Simulation summary

1. NiNb₃S₆ (space group P6₃22): DFT (r2SCAN) 3d-projected electron count per Ni site in the occupied bands 8.5, centre of gravity of the occupied Ni 3d states with respect to the Fermi energy -2.84 eV, 4d-projected electron count per Nb site in the occupied bands 4.1, 3p-projected electron count per S site in the occupied bands 4.5, centre of gravity of the occupied S 3p states with respect to the Fermi energy -3.86 eV